DFT results

monoclinic Co$_3$Au$_3$Sn$_2$ (Pm, no. 6), at the lattice parameters of Co$_3$Cu$_3$Sn$_2$ | r²SCAN (remark: doubtful: it relaxed to a cell whose proportions differ from the given one's by over 8%) | mean density of states in a window of roughly ±0.2 eV centred on E$_F$: 0.790 states/eV per atom
CrB-type yttrium monosilicide | HSE | mean density of states in a window of roughly ±0.2 eV centred on E$_F$: 0.397 states/eV per atom | average band velocity magnitude at E$_F$: 5.938 10⁵ m/s
tetragonal TiW$_2$Ge$_2$ (P4/mbm, no. 127), at the lattice parameters of TiTa$_2$Ge$_2$ | GGA-PBEsol | calculated band gap: 0.00 eV
orthorhombic FeCu$_2$ (Fmmm, no. 69), at the lattice parameters of FeIr$_2$ | GGA-PBEsol | magnetization M: 0.00 μ_B/atom
tetragonal La$_2$GaO$_2$ (I4/mmm, no. 139) | GGA-PBEsol | mean density of states in a window of roughly ±0.2 eV centred on E$_F$: 0.951 states/eV per atom
tetragonal Zr$_2$AgNiCu$_2$In$_2$ (P$\bar{4}$m2, no. 115) | optPBE-vdW | calculated band gap: 0.00 eV
rhombohedral Zr$_4$CrN$_5$ (R$\bar{3}$m, no. 166), uniaxially strained by +1.2% along [0001] | r²SCAN | mean density of states in a window of roughly ±0.2 eV centred on E$_F$: 0.283 states/eV per atom | spin polarization P close to the Fermi level: -18.60 % | largest atomic spin magnetic moment: 2.411 μB
triclinic C$_8$H$_{16}$N$_2$O$_8$S$_2$ (P$\bar{1}$, no. 2), external pressure of 1.5 GPa | DD-r2SCANH | calculated minimum vertical band gap: 6.575 eV